First-principles data

- In3GaAl3As7 (space group Cm), sulfur incorporated on the arsenic sublattice (site 3 of 7), site fraction 1/21: PBE+D3(BJ) (remark: doubtful: it includes the strain energy of another functional's geometry) substitution energy -0.18 eV
- rhombohedral K2Sn2O3 (space group R-3m): DFT (LDA) formation energy -1.68 eV/atom